DFT results

hydroxylated monoclinic HfO2(-111), with 2.3 terminal OH and 2.3 bridging OH per nm², N atom (in C10H24N3W; bonded to 2 C and W, and to Hf of the surface) of the adsorbed product of the step O-H* + W(NtBu)2(NMe2)2 → O-W(NtBu)2(NMe2)* + HNMe2, coverage 0.76 per nm² / r2SCAN ΔSCF on r2SCAN+rVV10 geometries (remark: not checked against measurements; the product may have lower forms) / N 1s chemical shift referenced to N bonded to 2 C and W in gaseous bis(tert-butylimido)bis(dimethylamido)tungsten 0.08 eV / initial-state part of the N 1s shift (relative to N bonded to 2 C and W in gaseous W(NtBu)2(NMe2)2) 1.07 eV / final-state (screening) part of the N 1s shift (relative to N bonded to 2 C and W in gaseous W(NtBu)2(NMe2)2) -0.99 eV
pristine nickel (111) substrate, N atom (in H3N2; bonded to H and N, and to 2 Ni of the surface) of the adsorbed product of the step N2H4 → NHNH2* + H* (N2H4 dissociates at a bond to H), surface coverage 1.20 nm⁻² / RPBE ΔSCF on r2SCAN+rVV10 geometries (remark: not checked against measurements; the product may have lower forms) / EB(N 1s) + Φ(adsorbate-free surface) − EB(N 1s, N bonded to 2 H and N in N2H4 gas) -2.07 eV
Ru(0001)-(2×2) with 0.25 ML of O in hcp sites, N atom (bonded to 2 C and Si, and to Ru of the surface; one of 2 alike) of intact adsorbed SiH2(NMe2)2, surface coverage 0.99 nm⁻² / RPBE ΔSCF on r2SCAN+rVV10 geometries (remark: not checked against measurements; at best metastable, as a reacted form is lower; a bond of the surface opens) / core-level N 1s binding-energy shift (relative to N bonded to 2 C and Si in gaseous SiH2(NMe2)2, after adding the adsorbate-free surface's work function) -0.81 eV
Ge(100)-p(2×2) (clean, buckled dimers), N atom (in C4H12NSi; bonded to 2 C and Si) of the adsorbed product of the step SiH2(NEt2)2 → SiH2(NEt2)* + NEt2*, surface coverage 0.78 nm⁻² / r2SCAN ΔSCF on r2SCAN+rVV10 geometries (remark: not checked against measurements; the product may have lower forms) / N 1s ΔEB vs. gas-phase BDEAS N bonded to 2 C and Si -0.73 eV / initial-state part of the N 1s shift (relative to N bonded to 2 C and Si in gaseous SiH2(NEt2)2) 0.84 eV / final-state (screening) part of the N 1s shift (relative to N bonded to 2 C and Si in gaseous SiH2(NEt2)2) -1.57 eV
pristine platinum (111) substrate, N atom (in C5H16NSi2; bonded to H and 2 Si, and to Pt of the surface) of reacted SiMe3(NHSiMe3) (split into C5H16NSi2 (on Pt) and CH3 (on Pt)), surface coverage 0.94 nm⁻² / RPBE ΔSCF on r2SCAN+rVV10 geometries (remark: not checked against measurements; other products may be lower) / core-level N 1s binding-energy shift (relative to N bonded to H and 2 Si in gaseous SiMe3(NHSiMe3), after adding the adsorbate-free surface's work function) 0.40 eV
OH- and NH-covered beta-phase Si3N4(0001) (6.0 and 6.0 per nm², respectively), N atom (in C12H33N4Zr; bonded to 2 C and Zr; one of 3 alike) of reacted Zr(NEtMe)4 (turned into C12H33N4Zr (with H from the slab, on O)), surface coverage 0.67 nm⁻² / r2SCAN ΔSCF on r2SCAN+rVV10 geometries (remark: not checked against measurements; the surface is metastable, as it has a lower form; other products may be lower) / N 1s BE shift (ref. N bonded to 2 C and Zr in TEMAZ gas) 0.06 eV / initial-state part of the N 1s shift (relative to N bonded to 2 C and Zr in gaseous Zr(NEtMe)4) 0.85 eV / final-state (screening) part of the N 1s shift (relative to N bonded to 2 C and Zr in gaseous Zr(NEtMe)4) -0.79 eV
bare, unpassivated (100) TiN, N atom (bonded to 2 C and Ta; N-C 1.44 Å, N-Ta 2.06 Å) of intact adsorbed Ta(NMe2)5, surface coverage 0.86 nm⁻² / r2SCAN ΔSCF on r2SCAN+rVV10 geometries (remark: not checked against measurements; the hole is probably overscreened in this small cell; a charge-transfer final state, so the main line may lie higher) / core-level N 1s binding-energy shift (relative to N bonded to 2 C and Ta in gaseous Ta(NMe2)5, a mean over 5 such atoms, after adding the adsorbate-free surface's work function) -1.80 eV / final-state (screening) part of the N 1s shift (relative to N bonded to 2 C and Ta in gaseous Ta(NMe2)5, a mean over 5 such atoms, after adding the adsorbate-free surface's work function) -1.70 eV
(001)-oriented anatase TiO2 after surface hydroxylation (4.7 × 10¹⁴ terminal OH groups/cm²), N atom (bonded to H and 2 C) of intact adsorbed imidazole, surface coverage 0.78 nm⁻² / HSE06 ΔSCF on r2SCAN+rVV10 geometries (remark: not checked against measurements; the real surface's full reconstruction is left out) / core-level N 1s binding-energy shift (relative to N bonded to H and 2 C in gaseous imidazole) 0.44 eV
Si3N4 on polar Al0.25Ga0.75N surfaces, N atom (bonded to 3 Si at 1.66 to 1.73 Å; 2.3 Å from the defect's centre; 3.9 Å into the amorphous Si3N4 from the interface at the N face (000-1) of Al0.25Ga0.75N) at an N vacancy (charge -1; 4.0 Å into the amorphous Si3N4 from the interface at the N face (000-1) of Al0.25Ga0.75N) in a stack / r2SCAN ΔSCF on HSE06 geometries (remark: atoms' shifts narrowly missed their lab check; one small model of the interface; a bond of the stack has broken) / EB(N 1s, with defect) − EB(N 1s, same atom without defect) -0.54 eV
Al2SiO5/GaN(0001) interface, N atom (bonded to 1 Si at 1.71 Å and 3 Ga at 2.00 to 2.13 Å; bonded to the added Si; 1.5 Å into the GaN from the interface at the Ga face (0001) of GaN) at a Ga dangling bond (backed by three N) with Si in place of the Ga (charge +2; 1.4 Å into the GaN from the interface at the Ga face (0001) of GaN) in a stack / r2SCAN ΔSCF on HSE06 geometries (remark: atoms' shifts narrowly missed their lab check; one small model of the interface) / ΔEB(N 1s) with respect to the mean EB inside the GaN without the defect 1.89 eV
pristine aluminum (111) substrate, N atom (bonded to 4 Al of the surface) of reacted NF3 (split into N (on Al) and 3 × F (on Al)), surface coverage 0.91 nm⁻² / RPBE ΔSCF on r2SCAN+rVV10 geometries (remark: not checked against measurements; other products may be lower) / shift in N 1s core ionisation energy (binding energy plus adsorbate-free surface work function) relative to nitrogen attached to 3 F in NF3 gas -13.44 eV
AlN, Ti_Al-Y_Al pair, charge +1, atom: N with 1 Ti at 1.88 Å, 2 Al at 1.89 Å and 1 Y at 2.20 Å, 1.9 Å from the defect / HSE06 ΔSCF on r2SCAN geometries (remark: such values missed their lab check) / ΔBE(N 1s) vs. defect-free bulk 0.49 eV
gaseous 1,2,4-triazole, N atom (bonded to C and N), free molecule / all-electron r2SCAN ΔSCF on r2SCAN+rVV10 geometries / ΔEB(N 1s) relative to N bound to 3 H in NH3(g) 0.28 eV
bare Cu(111), N atom (bonded to 2 C and Sn; one of 2 alike) of intact adsorbed Sn(NMe2)4, coverage 0.67 per nm² / RPBE ΔSCF on r2SCAN+rVV10 geometries (remark: not checked against measurements; partly dissociated, with a bond stretched by over 18%; at best metastable, as a reacted form is lower) / work-function-corrected N 1s binding energy shift (adsorbate-free surface Φ added) from N bonded to 2 C and Sn in tetrakis(dimethylamido)tin(IV) vapour -1.46 eV
GaN, B_Ga-Zn_Ga pair, charge -1, atom: N with 1 B at 1.59 Å, 2 Ga at 1.96 to 1.97 Å and 1 Zn at 2.08 Å, 1.6 Å from the defect / PBEsol ΔSCF on r2SCAN geometries (remark: such values missed their lab check) / ΔBE(N 1s) vs. defect-free bulk -0.61 eV
Al0.25Ga0.75N/GaN(0001) with the Al0.25Ga0.75N coherently strained to the substrate, N atom (bonded to 1 Al at 1.89 Å and 3 Ga at 1.93 to 1.98 Å; 3.2 Å from the defect's centre; 1.0 Å into the Al0.25Ga0.75N from the interface at the Ga face (0001) of GaN) at an N vacancy (charge -1; 1.0 Å into the Al0.25Ga0.75N from the interface at the Ga face (0001) of GaN) in a stack / HSE06 ΔSCF (remark: atoms' shifts narrowly missed their lab check; one small model of the interface; the alloy is an ordered stand-in) / EB(N 1s, with defect) − EB(N 1s, same atom without defect) -0.66 eV
OH-terminated amorphous Al2O3 (7.2 OH nm⁻²), N atom (bonded to C and W; accepting an H bond from O) of intact adsorbed W(NtBu)2(NMe2)2, surface coverage 0.45 nm⁻² / r2SCAN ΔSCF on r2SCAN+rVV10 geometries (remark: not checked against measurements; one small patch, and a learned potential made the glass; the surface is metastable, as it has a lower form; at best metastable, as a reacted form is lower) / core-level N 1s binding-energy shift (relative to N bonded to C and W in gaseous W(NtBu)2(NMe2)2) 0.23 eV / initial-state part of the N 1s shift (relative to N bonded to C and W in gaseous W(NtBu)2(NMe2)2) 0.89 eV / final-state (screening) part of the N 1s shift (relative to N bonded to C and W in gaseous W(NtBu)2(NMe2)2) -0.66 eV
structurally distorted (100)-oriented cubic TaN with a bare surface, N atom (bonded to 2 C and Sn; N-C 1.45 Å, N-Sn 2.07 Å) of intact adsorbed Sn(NMe2)4, surface coverage 0.65 nm⁻² / RPBE ΔSCF on r2SCAN+rVV10 geometries (remark: not checked against measurements; the thin slab distorts; the surface is metastable, as it has a lower form; the slab is probably too thin, so it may be 0.4 eV off; at best metastable, as a reacted form is lower; the hole is probably overscreened in this small cell; a charge-transfer final state, so the main line may lie higher) / work-function-corrected N 1s binding energy shift (adsorbate-free surface Φ added) from N bonded to 2 C and Sn in tetrakis(dimethylamido)tin(IV) vapour -1.36 eV
pristine tantalum (110) substrate, N atom (bonded to 2 C, and to 2 Ta of the surface) of intact adsorbed pyridine, surface coverage 0.81 nm⁻² / RPBE ΔSCF on r2SCAN+rVV10 geometries (remark: not checked against measurements) / core-level N 1s binding-energy shift (relative to N bonded to 2 C in gaseous pyridine, after adding the adsorbate-free surface's work function) -1.17 eV
4H-SiC (P63mc), Be on Si's site next to N on C's site, 4H polytype, charge -1, on the Si site with 4 C at 1.89 to 1.90 Å and the C site with 4 Si at 1.88 to 1.90 Å, atom: N with 3 Si at 1.82 Å and 1 Be at 2.09 Å, part of the defect / HSE06 ΔSCF on r2SCAN geometries (remark: such values missed their lab check) / N 1s core-level shift with respect to N_C in the +1 charge state -1.71 eV
SiO2/GaN(1-100) interface, N atom (bonded to 4 Ga at 1.95 to 1.97 Å; 3.2 Å from the defect's centre; 3.5 Å into the GaN from the interface) at an N vacancy (charge 0; spin moment 1 μB; 4.4 Å into the GaN from the interface) in a stack / PBEsol ΔSCF on HSE06 geometries (remark: atoms' shifts narrowly missed their lab check; one small model of the interface; the mean of any spin-split line) / EB(N 1s, with defect) − EB(N 1s, same atom without defect) -0.18 eV
hydroxylated wurtzite ZnO(0001) surface with 5.6 OH per nm² in bridge sites, N atom (in C4H12GaN2; bonded to 2 C and Ga, and to Zn of the surface) of the adsorbed product of the step O-H* + Ga(NMe2)3 → O-Ga(NMe2)2* + HNMe2, surface coverage 0.92 nm⁻² / HSE06 ΔSCF on r2SCAN+rVV10 geometries (remark: not checked against measurements; the slab has an unscreened polarization field; the product may have lower forms) / core-level N 1s binding-energy shift (relative to N bonded to 2 C and Ga in gaseous Ga(NMe2)3) -1.89 eV
(2×1)-reconstructed Si(100) surface with one Si–OH and one Si–H per dimer, all Si–OH on the same side of the row, N atom (in a molecule with no bond to the surface; bonded to 2 N; accepting an H bond from O) of intact adsorbed benzotriazole, surface coverage 0.85 nm⁻² / HSE06 ΔSCF on r2SCAN+rVV10 geometries (remark: not checked against measurements; the surface is metastable, as it has a lower form; less sure, as electrons probably drifted into a level that the hole pulls down) / core-level N 1s binding-energy shift (relative to N bonded to 2 N in gaseous benzotriazole) -0.31 eV
bare, unpassivated (100) MgO, N atom (bonded to 2 C and Si, and to Mg of the surface; one of 2 alike) of intact adsorbed SiH2(NEt2)2, surface coverage 0.57 nm⁻² / HSE06 ΔSCF on r2SCAN+rVV10 geometries (remark: not checked against measurements) / N 1s ΔEB vs. gas-phase BDEAS N bonded to 2 C and Si -0.88 eV
uncovered (111) face of In2O3 in its bixbyite form, N atom (bonded to 2 C and Hf; one of 2 alike) of intact adsorbed Hf(NMe2)4, surface coverage 0.56 nm⁻² / r2SCAN ΔSCF on r2SCAN+rVV10 geometries (remark: not checked against measurements) / N 1s ΔBE (ref.: N bound to 2 C and 1 Hf in gaseous Hf[N(CH3)2]4) -0.04 eV / N 1s BE shift due to initial-state effects, relative to N with bonds to 2 C and Hf in Hf(NMe2)4 vapor 0.93 eV / N 1s BE shift, final-state part (ref. N bonded to 2 C and Hf in TDMAH gas) -0.97 eV
α-cristobalite SiO2(101) with 4.9 single silanols per nm², N atom (in C8H20HfN2; bonded to 2 C and Hf; one of 2 alike) of the adsorbed product of the step O-Hf(NEt2)3* + H → O-Hf(NEt2)2* + HNEt2 (earlier: Hf(NEt2)4 binds at O-H and loses NEt2 as HNEt2), coverage 0.61 per nm² / PBEsol ΔSCF on r2SCAN+rVV10 geometries (remark: not checked against measurements; the product may have lower forms) / core-level shift of N 1s, referenced to N bonded to 2 C and Hf in isolated gas-phase Hf(NEt2)4 0.06 eV